First-principles data

Calculations on triclinic Lu11Y5O24 (P1, triclinic) with r2SCAN yield an average Bader charge of Lu of 2.18 e, an average Bader charge of Y of 2.21 e and an average Bader charge of O of -1.46 e.
Calculations on AlCr3VSe8 (R3m) with r2SCAN yield an average Bader charge of Al of 2.20 e, an average Bader charge of Cr of 1.25 e, an average Bader charge of V of 1.42 e and an average Bader charge of Se of -0.92 e.